First-principles data

We ran r2SCAN+U on triclinic nickel metavanadate and found that its D_calc is 4.36 g cm⁻³ and its ΔE vs. competing phases is 0 meV/atom. We ran r2SCAN+U on Fe₂Al₄O₉ [P3̄c1, trigonal] and found that its D_calc is 4.43 g cm⁻³. When CuAlBr₄ (copper(I) tetrabromoaluminate) [P4̄2c, tetragonal] is calculated with r2SCAN+rVV10, the ΔH_f is -0.96 eV/atom. When ScCoRu [Imma, orthorhombic] is calculated with GGA-PBEsol, the ΔH_f is -0.36 eV/atom. When HfCoGe [Pnma] is calculated with r²SCAN, the maximum atomic magnetic moment μ_max is 1.01 μ_B, the spontaneous magnetization is 0.24 T, the magnitude of the spin polarization at the Fermi level is 18 % and the FM stabilisation energy against the most favourable competing order is 9 meV per magnetic atom. When TaNbSe [P4/nmm] is calculated with r2SCAN+rVV10, the shear elastic modulus is 53 GPa and the E is 132 GPa. We ran PBEsol, with HSE06's band energies on CdGaAsS [R3m, rhombohedral] and found that its μ_w (n-type) is 86 cm²/Vs and its c-axis electron mobility (tetragonal, trigonal or hexagonal) is 2300 cm²/Vs. We ran Meep, on r2SCAN on Zr₄NiRu₃ [Im3̄m, cubic] (gap: HSE06, wavelength: 365, period: 100, width: 30, height: 150) and found that its polarization extinction ratio (PER) of the wire grid at 365 nm is 45.1 dB and its pass-axis transmittance of the wire grid at 365 nm is 61 %. We ran r²SCAN on chalcopyrite cadmium silicon arsenide and found that its κ_L along a at 300 K (BTE, r2SCAN) is 7.99 W m-1 K-1, its lattice contribution to the thermal conductivity along b at 300 K (Boltzmann transport, r2SCAN meta-GGA) is 7.99 W m-1 K-1, its c-axis lattice thermal conductivity at 300 K from the Boltzmann transport equation with r2SCAN is 7.15 W m-1 K-1, its phonon mean free path at 50% cumulative lattice thermal conductivity at 300 K (BTE, r2SCAN) is 244.2 nm, its κ_L (avg., isotopically pure, 300 K, r2SCAN-BTE) is 7.82 W m-1 K-1 and its four-phonon scattering fraction for heat-carrying modes at 300 K from the Boltzmann transport equation with r2SCAN is 13.0 %. When Hf₃C₂O [C2/m, monoclinic] is calculated with r²SCAN, the D_calc is 12.94 g cm⁻³, the ΔE vs. competing phases is 46 meV/atom, the cohesive energy is 7.86 eV/atom and the total DOS at the Fermi energy is 0.24 per eV per atom. We ran r²SCAN on a (113̄)-oriented SrBiO₃ surface [P2₁/c, monoclinic] and found that its surface energy per unit area is 0.71 J m-2. We ran r²SCAN on CaRuSi₂ [P2₁/m, monoclinic] and found that its bulk modulus B is 116 GPa. We ran r²SCAN on aragonite-type lanthanum borate and found that its lattice thermal conductivity along the most conductive direction at 300 K (BTE, r2SCAN) is 4.15 W m-1 K-1. When Ni2Si(P2O7)2 [C2/c] is calculated with r2SCAN+U, the D_calc is 3.32 g cm⁻³ and the ΔE vs. competing phases is 1 meV/atom. We ran r²SCAN on the (10-2) surface of Fe3Al2Si3 [P-1] (no spin) and found that its surface energy per unit area is 2.10 J m-2. We ran r2SCAN+D4 on La2Au [Pnma] and found that its shear elastic modulus is 15 GPa and its E is 41 GPa. We ran strained cells' levels (r2SCAN, without spin-orbit coupling) on beta-iron disilicide and found that its deformation potential constant for holes is 1.8 eV. We ran r2SCAN+U+rVV10 on Ge2MoO6 [C2/c] (remark: the magnetic order is undecided) and found that its net spin moment is 0.22 μB per atom. We ran r²SCAN on Sr₂ZnSi₂O₇ (strontium zinc silicate) [P4̄2₁m, tetragonal] and found that its mean atomic volume is 13.8 Å3/atom. We ran r²SCAN on Ta₄Ru [I4/m, tetragonal] and found that its bulk modulus B is 230 GPa. When double perovskite Ca2FeWO6 [P21/c] is calculated with r2SCAN+U, the maximum atomic magnetic moment μ_max is 3.44 μ_B, the spontaneous magnetization is 0.00 T and the FM stabilisation energy against the most favourable competing order is -7 meV per magnetic atom. When a (010)-oriented Zr₂Se₂S surface [C2/m, monoclinic] is calculated with r²SCAN, the electron work function is 4.27 eV. When LiGaGeO₄ [Imma, orthorhombic] is calculated with HSE, the ΔH_f is -1.95 eV/atom. We ran Meep, on r2SCAN on CaHfPt₂ [Fm3̄m, cubic] and found that its polarization extinction ratio (PER) of the wire grid at 365 nm is 12.3 dB and its pass-axis transmittance of the wire grid at 365 nm is 68 %.